According to optB88-vdW, a Sb substitutional on Cu in Pt7Cu (space group No. 225) (1 in 4) (remark: doubtful) has a DOS near E_F (about ±0.4 eV) of 1.111 states/eV per atom.